Calculations on rhombohedral Pb3MgSe4 in R-3m, No. 166 with GFN1-xTB (tight binding) yield an elastic stiffness coefficient c44 of 50.67 GPa, a ν (Hill average) of 0.329, an aggregate compressional wave velocity VP of 3.880 km s⁻¹, a polycrystalline transverse sound velocity of 1.957 km s⁻¹ and an elastic Debye temperature θD of 225.0 K.
Calculations on tetragonal Mg6OsS6O2 in I4/mmm, No. 139 with PET-OMat-S (machine-learned potential) yield an elastic stiffness coefficient c44 of 36.84 GPa, a ν (Hill average) of 0.244, an aggregate compressional wave velocity VP of 6.026 km s⁻¹, a polycrystalline transverse sound velocity of 3.506 km s⁻¹ and an elastic Debye temperature θD of 449.6 K.
With PET-MAD-S 1.6 (machine-learned potential), we obtain for rhombohedral TcCuF6 in R-3, No. 148 an elastic stiffness coefficient c44 of 17.32 GPa, a ν (Hill average) of 0.305, an aggregate compressional wave velocity VP of 3.425 km s⁻¹, a polycrystalline transverse sound velocity of 1.815 km s⁻¹ and an elastic Debye temperature θD of 263.0 K.
With PET-OMat-S (machine-learned potential), we obtain for rhombohedral Ti3Co4Rh in R-3m, No. 166 an elastic stiffness coefficient c44 of 51.72 GPa, a ν (Hill average) of 0.374, an aggregate compressional wave velocity VP of 5.618 km s⁻¹, a polycrystalline transverse sound velocity of 2.519 km s⁻¹ and an elastic Debye temperature θD of 361.8 K.
With MACE-MPA-0 (machine-learned potential), we obtain for hexagonal CoNiPd2 in P-6m2, No. 187 an elastic stiffness coefficient c44 of 58.55 GPa, a ν (Hill average) of 0.319, an aggregate compressional wave velocity VP of 5.042 km s⁻¹, a polycrystalline transverse sound velocity of 2.600 km s⁻¹ and an elastic Debye temperature θD of 364.7 K.
Calculations on tetragonal In4GaSb4As in I-4m2, No. 119 with DFT (r2SCAN) yield an elastic stiffness coefficient c44 of 32.04 GPa, a ν (Hill average) of 0.281, an empirically predicted hardness HV of 3.759 GPa, an aggregate compressional wave velocity VP of 3.832 km s⁻¹, a polycrystalline transverse sound velocity of 2.116 km s⁻¹ and an elastic Debye temperature θD of 219.8 K.
With MACE-MPA-0 (machine-learned potential), we obtain for tetragonal NbTiN in P4/nmm, No. 129 an elastic stiffness coefficient c44 of 83.19 GPa, a ν (Hill average) of 0.293, an aggregate compressional wave velocity VP of 7.070 km s⁻¹, a polycrystalline transverse sound velocity of 3.824 km s⁻¹ and an elastic Debye temperature θD of 542.3 K.
With DFT (r2SCAN), we obtain for rhombohedral CsUF6 (cesium hexafluorouranate(V)) in R-3, No. 148 (remark: doubtful) an elastic stiffness coefficient c44 of 2.83 GPa, a ν (Hill average) of 0.293, an aggregate compressional wave velocity VP of 2.104 km s⁻¹, a polycrystalline transverse sound velocity of 1.139 km s⁻¹ and an elastic Debye temperature θD of 141.1 K.
Calculations on Ni2Mo2Si3Ge in P4mm with PET-OMat-S (machine-learned potential) yield an elastic stiffness coefficient c44 of 41.34 GPa, a ν (Hill average) of 0.401, an aggregate compressional wave velocity VP of 5.423 km s⁻¹, a polycrystalline transverse sound velocity of 2.207 km s⁻¹ and an elastic Debye temperature θD of 314.9 K.
Calculations on tetragonal NaInS2 in I-42d, No. 122 with PET-OMat-S (machine-learned potential) yield an elastic stiffness coefficient c44 of 17.01 GPa, a ν (Hill average) of 0.356, an aggregate compressional wave velocity VP of 3.810 km s⁻¹, a polycrystalline transverse sound velocity of 1.801 km s⁻¹ and an elastic Debye temperature θD of 199.7 K.
With MACE-MPA-0 (machine-learned potential), we obtain for hexagonal BaBi in P6_3/mmc, No. 194 an elastic stiffness coefficient c44 of 14.75 GPa and a ν (Hill average) of 0.272.
Calculations on trigonal La2GeBr2 in P-3m1, No. 164 with PET-OMAD-S+D3(BJ) (machine-learned potential) (remark: doubtful: it relaxed to a cell whose proportions differ from the given one's by over 8%) yield an elastic stiffness coefficient c44 of 28.23 GPa and a ν (Hill average) of 0.317.